The etch step (*Si)2(*SiH)SiH + H2O(g) → (*Si)2SiH(OH) + *SiH2 (H2O breaking the Si-Si dimer bond) on Si(100)-(2×1) passivated with one H per dimer atom (two per dimer) (1.18 nm² cell) was studied in transition-state theory on RPBE//r²SCAN+rVV10 (remark: r2SCAN+rVV10 missed its lab check on barriers), where its log10 of the gas-surface reaction rate per open site in s⁻¹ at 1 Torr and 25 °C, gas phase as the initial state equals -22.6, its log10 of the gas-surface reaction rate per open site in s⁻¹ at 1 Torr and 250 °C, gas phase as the initial state equals -11.7 and its log10 of the gas-surface reaction rate per open site in s⁻¹ at 1 Torr and 600 °C, gas phase as the initial state equals -5.8.
Within transition-state theory on r²SCAN+rVV10, the etch step (*N)2(*NH)Si(NH2) + HBr(g) → (*N)2(*NH)SiBr + NH3(g) (HBr replacing NH2) on β-Si3N4 (0001) slab with 6.0 surface NH2 and 6.0 surface NH per square nanometer (1.50 nm² cell) (remark: this method missed its lab check on barriers; a higher saddle may lie on the way; the saddle covers only a later part of the step) is found to have a log10 of the gas-surface reaction rate per open site in s⁻¹ at 1 Torr and 25 °C, gas phase as the initial state of -12.2, a log10 of the gas-surface reaction rate per open site in s⁻¹ at 1 Torr and 250 °C, gas phase as the initial state of -5.8, a log10 of the gas-surface reaction rate per open site in s⁻¹ at 1 Torr and 600 °C, gas phase as the initial state of -2.4, a lg k from the beginning of the path, k in s⁻¹, at 25 °C of -19.3, a lg k from the beginning of the path, k in s⁻¹, at 250 °C of -5.4 and a lg k from the beginning of the path, k in s⁻¹, at 600 °C of 2.1.
Within transition-state theory on HSE06-D3(BJ)//r²SCAN+rVV10 with a ωB97M-V cluster correction, the etch step (*Ge)3GeH + HF(g) → (*Ge)3GeF + H2(g) (HF replacing H) on H-Ge(111) surface with each top Ge atom singly terminated (1.25 nm² cell) (remark: r2SCAN+rVV10 missed its lab check on barriers) is found to have a log10 of the elementary-step rate per free surface site in s⁻¹ from the gas at p = 1 Torr and T = 25 °C of -20.2, a log10 of the elementary-step rate per free surface site in s⁻¹ from the gas at p = 1 Torr and T = 250 °C of -9.9, a log10 of the elementary-step rate per free surface site in s⁻¹ from the gas at p = 1 Torr and T = 600 °C of -4.4 and a log10 of the forward rate constant (s⁻¹) at 25 °C, starting from the adsorbed reactant of -12.9.
The etch step (*O)Si(CH3)3 + COF2(g) → (*O)SiF(CH3)2 + CH3(COF)(g) (COF2 replacing CH3) on α-cristobalite SiO2(101) surface with 2.4 trimethylsiloxy groups/nm² and 2.4 OH/nm² (1.63 nm² cell) was studied in transition-state theory on RPBE//r²SCAN+rVV10 (remark: r2SCAN+rVV10 missed its lab check on barriers; the saddle may be that of another motion), where its log10 of the gas-surface reaction rate per open site in s⁻¹ at 1 Torr and 25 °C, gas phase as the initial state equals -33.4, its log10 of the gas-surface reaction rate per open site in s⁻¹ at 1 Torr and 250 °C, gas phase as the initial state equals -19.0 and its log10 of the gas-surface reaction rate per open site in s⁻¹ at 1 Torr and 600 °C, gas phase as the initial state equals -11.1.
Within transition-state theory on ωB97M-V//r²SCAN+rVV10, the reaction SiCl2(g) + Cl* → SiCl3* (insertion in a surface bond) at a surface Si atom on Cl-terminated Si0.5Ge0.5(001)-(2×1), pseudomorphically strained to Si (−2.0%) (2.36 nm² cell) (remark: not checked against measurements; one random arrangement of the alloy) is found to have a common logarithm of the barrier-crossing frequency per free site, in s⁻¹, from the gas at 1 Torr and 400 °C of -1.0, a common logarithm of the barrier-crossing frequency per free site, in s⁻¹, from the gas at 1 Torr and 600 °C of -0.4, a common logarithm of the barrier-crossing frequency per free site, in s⁻¹, from the gas at 1 Torr and 800 °C of -0.1, a common logarithm of the barrier-crossing frequency per free site, in s⁻¹, from the gas at 1 Torr and 1000 °C of 0.2, a base-10 logarithm of the rate constant (s⁻¹) at 400 °C, with the adsorbed state as the initial state of 7.7 and a base-10 logarithm of the rate constant (s⁻¹) at 600 °C, with the adsorbed state as the initial state of 8.6.
Within transition-state theory on HSE06-D3(BJ)//r²SCAN+rVV10, the reaction Ge2H6(g) + H* → GeH3* + GeH4(g) (exchange with a surface group; the molecule's Ge atom gives one of its own H atoms to the leaving group, and takes the surface's) at a surface Si atom on hydrogen-covered silicon (001)-2×1 surface with a single subsurface carbon atom immediately under the reacting site (2.36 nm² cell) (remark: not checked against measurements) is found to have a common logarithm of the barrier-crossing frequency per free site, in s⁻¹, from the gas at 1 Torr and 400 °C of -5.7, a common logarithm of the barrier-crossing frequency per free site, in s⁻¹, from the gas at 1 Torr and 600 °C of -3.6, a common logarithm of the barrier-crossing frequency per free site, in s⁻¹, from the gas at 1 Torr and 800 °C of -2.3, a common logarithm of the barrier-crossing frequency per free site, in s⁻¹, from the gas at 1 Torr and 1000 °C of -1.3, a base-10 logarithm of the rate constant (s⁻¹) at 400 °C, with the adsorbed state as the initial state of 1.6 and a base-10 logarithm of the rate constant (s⁻¹) at 600 °C, with the adsorbed state as the initial state of 4.4.